Simulation summary

Formula & Space group & Method & Electrons per atom (filled shells, Bi 6p) & Band centre from the Fermi level (filled shells, Bi 6p) [eV] \\
\hline
BiRh$_{4}$Y & F-43m & r2SCAN meta-GGA & 2.9 & -4.42 \\